cubic Pd6Ca5Ge6 in Im-3m by r²SCAN => shear modulus 45 GPa, E 114 GPa
trigonal SnBaTeO6 in P312 by r²SCAN => E_f(V_O) at the surface 2.57 eV
Sc3Pb in I4/mmm by r²SCAN => compression modulus 66 GPa
hexagonal Ga4YLi in P-6m2 by r²SCAN => ρ 5.63 g/cc, energy relative to competing phases -37 meV atom⁻¹, atomisation energy per atom 3.41 eV per atom, Fermi-level density of states 0.07 per eV per atom
Ag2HgGeTeS3 in Cm, Ag on Ge's site by the study of a defect in DD-RSH-CAM (with r²SCAN+rVV10's lattice and size correction) => defect acceptor level above the VBM (DD-RSH-CAM) 0.32 eV, deepest defect level from the nearest band edge (DD-RSH-CAM) 0.32 eV
orthorhombic IrZr in Cmcm by r²SCAN => ρ 12.87 g/cc, energy relative to competing phases -122 meV atom⁻¹, atomisation energy per atom 7.36 eV per atom, Fermi-level density of states 0.32 per eV per atom
tetragonal Th2LiSi2 in P4/mbm by r²SCAN => ρ 7.47 g/cc, atomisation energy per atom 5.19 eV per atom, Fermi-level density of states 0.209 per eV per atom
orthorhombic VCa2O4 in Pbam by r²SCAN+U => E_form -3.02 eV per atom
tetragonal CdHgMg2Se4 in I-42m by HSE => E_form -0.97 eV per atom
trigonal Zn2SrN2 in P-3m1 by derived from a search for surface states (r²SCAN) => semi-local surface gap normalised to the bulk value, E_g,surf/E_g,bulk 96 %
SrCuGe3 in I4mm, (112) surface by r²SCAN => γ_surf 0.67 J/m2
cubic IrZrSb (110) in F-43m by r²SCAN => γ_surf 1.76 J/m2
orthorhombic Au3Pd7Mn2 in Fmmm by r²SCAN => magnetic moment 0.00 μ_B/atom
triclinic V7AuCu16Cs8Se32 in P1 by r²SCAN+rVV10 => shear modulus 10 GPa, E 25 GPa
HfMoAl in Cmcm, (011) surface by r²SCAN => work function Φ 3.90 eV
Cr2B in I4/mcm by r²SCAN => ρ 6.88 g/cc, energy relative to competing phases 66 meV atom⁻¹, atomisation energy per atom 4.61 eV per atom, Fermi-level density of states 0.71 per eV per atom [expt.: density = 6.53 g/cm³ (CuAl2 type, theoretical (X-ray) density)]
orthorhombic RhNiY2 in Amm2 by r²SCAN => E_form -0.62 eV per atom
rhombohedral Ga2Fe3 in R-3m, double counting: fixed, kelvin: 600 by r²SCAN+DMFT at 600 K with a fixed double counting => magnetic-ion share of the DMFT DOS at the gap edge where that share is smaller (0 if gapless or if a wide band sets the gap) 0.00 %
rhombohedral NbTa2Hf2C5 in R3m by r²SCAN => E_form -0.85 eV per atom
triclinic TiHg7Ag16Si8O32 in P1 by HSE => calculated bandgap 1.50 eV
tetragonal Bi4Nd5Te (100) in I4/m by r²SCAN+rVV10 => γ_surf 0.85 J/m2
Sr2SmBiO6 in P21/c, (001) surface by HSE06, as a correction to r²SCAN (remark: from the mean of two faces 1.1 eV apart; about 1.2 eV more on a face of like energy; 4f levels left out) => EA (HSE06) 2.09 eV, HSE06 ionization potential of the most stable surface 5.92 eV
rhombohedral Ac2CI2 in R-3m, no spin by r²SCAN+rVV10 => ρ 6.90 g/cc, atomisation energy per atom 4.68 eV per atom
Cs2Mn3S4 in Ibam by r²SCAN+U => E_form -1.31 eV per atom